Calculated properties

formula	symmetry	case	method	energy measured from that of the P3m1 ordering with an unlike-pair fraction of 14% [meV per atom]
hexagonal ordered MoS$_{1.5}$Te$_{0.5}$	P-6m2	P3m1-ordered, unlike-pair fraction 12%	rev-vdW-DF2	7.486